Calculated properties

a-SnO2:H_i, N = 156 atoms, sample 1 / HISS + transition-state theory with r2SCAN prefactors (remark: a learned potential made the glass; the activation energy is too high, to judge by measurements on In-Ga-Zn oxides) / log₁₀(D / cm² s⁻¹) in charge state +1 at 100 °C -18.5 / log₁₀(D / cm² s⁻¹) in charge state +1 at 200 °C -15.1 / log₁₀(D / cm² s⁻¹) in charge state +1 at 300 °C -12.8 / log₁₀(D / cm² s⁻¹) in charge state +1 at 400 °C -11.2
interstitial H in amorphous In-Hf-Zn oxide (In:Hf:Zn = 3:1:2), 145-atom sample no. 3 / HSE06 (relaxed in HSE06) + transition-state theory with r2SCAN prefactors (remark: a learned potential made the glass; the activation energy is too high, to judge by measurements on In-Ga-Zn oxides) / log₁₀(D / cm² s⁻¹) in charge state +1 at 100 °C -18.3 / log₁₀(D / cm² s⁻¹) in charge state +1 at 200 °C -14.8 / log₁₀(D / cm² s⁻¹) in charge state +1 at 300 °C -12.5 / log₁₀(D / cm² s⁻¹) in charge state +1 at 400 °C -10.9
V_O in a-In-Zn-O (In:Zn = 1:2), sample-averaged value / HISS + transition-state theory with r2SCAN prefactors (remark: a learned potential made the glass; not checked against measurements) / log₁₀(D / cm² s⁻¹) in charge state +2 at 100 °C -19.5 / log₁₀(D / cm² s⁻¹) in charge state +2 at 200 °C -15.5
interstitial H in amorphous In-W-Zn oxide (In:W:Zn = 3:1:2), 155-atom sample no. 6 / HISS + transition-state theory with r2SCAN prefactors (remark: a learned potential made the glass; the activation energy is too high, to judge by measurements on In-Ga-Zn oxides) / trap-limited defect diffusivity at 100 °C as log10(D in cm²/s), EF at the CBM, trapping in charge state -1 -33.4 / trap-limited defect diffusivity at 200 °C as log10(D in cm²/s), EF at the CBM, trapping in charge state -1 -26.4 / trap-limited defect diffusivity at 300 °C as log10(D in cm²/s), EF at the CBM, trapping in charge state -1 -21.9 / trap-limited defect diffusivity at 400 °C as log10(D in cm²/s), EF at the CBM, trapping in charge state -1 -18.7
H_i defect in amorphous In-Ti oxide, cation ratio In:Ti = 5:1, N = 155 atoms, sample 4 / HISS + transition-state theory with r2SCAN prefactors (remark: a learned potential made the glass; the activation energy is too high, to judge by measurements on In-Ga-Zn oxides) / log₁₀(D / cm² s⁻¹) in charge state +1 at 100 °C -15.2 / log₁₀(D / cm² s⁻¹) in charge state +1 at 200 °C -12.3 / log₁₀(D / cm² s⁻¹) in charge state +1 at 300 °C -10.4 / log₁₀(D / cm² s⁻¹) in charge state +1 at 400 °C -9.1
interstitial H in amorphous InGaZnO4, 168-atom sample no. 6 / HSE06 (relaxed in HSE06) + transition-state theory with r2SCAN prefactors (remark: a learned potential made the glass; the activation energy is too high, to judge by measurements) / log₁₀(D / cm² s⁻¹) in charge state +1 at 100 °C -19.0 / log₁₀(D / cm² s⁻¹) in charge state +1 at 200 °C -15.3 / log₁₀(D / cm² s⁻¹) in charge state +1 at 300 °C -12.9 / log₁₀(D / cm² s⁻¹) in charge state +1 at 400 °C -11.2
interstitial H in amorphous In-Sn-Zn oxide (In:Sn:Zn = 3:1:2), 145-atom sample no. 2 / DD-PBE0 + transition-state theory with r2SCAN prefactors (remark: a learned potential made the glass; the activation energy is too high, to judge by measurements on In-Ga-Zn oxides) / log₁₀(D / cm² s⁻¹) in charge state +1 at 100 °C -15.2 / log₁₀(D / cm² s⁻¹) in charge state +1 at 200 °C -12.4 / log₁₀(D / cm² s⁻¹) in charge state +1 at 300 °C -10.7 / log₁₀(D / cm² s⁻¹) in charge state +1 at 400 °C -9.4
interstitial H in amorphous In-Ga-Zn-O with an In:Ga:Zn atomic ratio of 1:3:6, N = 154 atoms, sample 1 / DD-PBE0 + transition-state theory with r2SCAN prefactors (remark: a learned potential made the glass; the activation energy is too high, to judge by measurements) / log₁₀(D / cm² s⁻¹) in charge state +1 at 100 °C -17.0 / log₁₀(D / cm² s⁻¹) in charge state +1 at 200 °C -13.7 / log₁₀(D / cm² s⁻¹) in charge state +1 at 300 °C -11.6 / log₁₀(D / cm² s⁻¹) in charge state +1 at 400 °C -10.1
interstitial H in amorphous In-Sn-Zn-O with an In:Sn:Zn atomic ratio of 4:1:1, N = 150 atoms, sample 6 / HISS + transition-state theory with r2SCAN prefactors (remark: a learned potential made the glass; the activation energy is too high, to judge by measurements on In-Ga-Zn oxides) / log₁₀(D / cm² s⁻¹) in charge state +1 at 100 °C -22.9 / log₁₀(D / cm² s⁻¹) in charge state +1 at 200 °C -18.1 / log₁₀(D / cm² s⁻¹) in charge state +1 at 300 °C -15.0 / log₁₀(D / cm² s⁻¹) in charge state +1 at 400 °C -12.8
interstitial H in amorphous Ga-Zn oxide (Ga:Zn = 5:1), 174-atom sample no. 6 / HSE06 + transition-state theory with r2SCAN prefactors (remark: a learned potential made the glass; the activation energy is too high, to judge by measurements) / trap-limited defect diffusivity at 100 °C as log10(D in cm²/s), EF at the CBM, trapping in charge state -1 -24.4 / trap-limited defect diffusivity at 200 °C as log10(D in cm²/s), EF at the CBM, trapping in charge state -1 -19.4 / trap-limited defect diffusivity at 300 °C as log10(D in cm²/s), EF at the CBM, trapping in charge state -1 -16.1
interstitial H in amorphous In-Ga-Mg-O with an In:Ga:Mg atomic ratio of 1:1:1, N = 154 atoms, sample 6 / HISS + transition-state theory with r2SCAN prefactors (remark: a learned potential made the glass; the activation energy is too high, to judge by measurements on In-Ga-Zn oxides) / trap-limited defect diffusivity at 100 °C as log10(D in cm²/s), EF at the CBM, trapping in charge state -1 -29.4 / trap-limited defect diffusivity at 200 °C as log10(D in cm²/s), EF at the CBM, trapping in charge state -1 -23.2 / trap-limited defect diffusivity at 300 °C as log10(D in cm²/s), EF at the CBM, trapping in charge state -1 -19.2 / trap-limited defect diffusivity at 400 °C as log10(D in cm²/s), EF at the CBM, trapping in charge state -1 -16.5
H_i defect in amorphous Ga-Zn oxide, cation ratio Ga:Zn = 1:5, N = 150 atoms, sample 7 / r2SCAN + transition-state theory (remark: a learned potential made the glass; the activation energy is too high, to judge by measurements) / log₁₀(D / cm² s⁻¹) in charge state +1 at 100 °C -17.4 / log₁₀(D / cm² s⁻¹) in charge state +1 at 200 °C -13.9 / log₁₀(D / cm² s⁻¹) in charge state +1 at 300 °C -11.7 / log₁₀(D / cm² s⁻¹) in charge state +1 at 400 °C -10.1